hexagonal AgAu₃(0001) surface (P6₃/mmc, hexagonal) (7.2 Å thick film) was studied in MS0 (remark: doubtful), where its work function equals 5.23 eV. A Se-for-Te substitution (next to 3 Hf) in a sheet of TiHf₃Te₈ (substitution level 1/24) was studied in DFT-PBEsol, where its work function equals 4.79 eV. Within DFT-HSE06, monoclinic AgW₆(001) surface (C2/m, monoclinic) (10.5 Å thick film) is found to have a work function of 4.10 eV. Within DFT-r2SCAN, hexagonal Al₂GaLa₂Ge(112̄0) surface (P6̄m2, hexagonal) (4.3 Å thick film) is found to have a work function of 3.57 eV. tetragonal Au₃RhHf₂(110) surface (P4mm, tetragonal) (4.9 Å thick film) was studied in TM, where its work function equals 4.48 eV. pyrite-type platinum dioxide(001) surface (9.8 Å thick film) was studied in DFT-PBEsol, where its work function equals 6.30 eV. Within DFT-HSE06, the (100) surface of Rh5Ge3 (Pbam) (13.5 Å film) is found to have a work function of 4.55 eV. Within TM, monoclinic Ti₄HfC₂N₃(001) surface (C2/m, monoclinic) (19.3 Å thick film) is found to have a work function of 3.75 eV. hexagonal ZnPtSr(112̄0) surface (P6₃/mmc, hexagonal) (8.7 Å thick film) was studied in DFT-r2SCAN, where its work function equals 3.16 eV. monoclinic RhLaGe(001) surface (C2/m, monoclinic) (10.4 Å thick film) was studied in WC, where its work function equals 2.10 eV. Within DFT-PBEsol, the (11-20) surface of PtAg2Cu3 (R3m) (6.8 Å film) is found to have a work function of 4.57 eV. Within DFT-PBEsol, trigonal W₃V₄Ti₂(101̄1) surface (P3̄m1, trigonal) (10.2 Å thick film) is found to have a work function of 3.67 eV. Within DFT-HSE06, a slab model of the (100) surface of Mo₂Y₂Ge₂C (roughly 9 angstroms thick, using the ordered phase's crystallographic axes) is found to have a work function of 3.38 eV. The (110) surface of Hf2FeCu (Fm-3m) (8.9 Å film) was studied in DFT-r2SCAN, where its work function equals 4.10 eV. Within DFT (LDA), orthorhombic TiCuGe(010) surface (Pnma, orthorhombic) (5.7 Å thick film) is found to have a work function of 4.59 eV. hexagonal In₃CuAg₃(101̄0) surface (P6₃/mmc, hexagonal) (14.4 Å thick film) was studied in r2SCAN+D3(BJ)-ATM, where its work function equals 4.11 eV.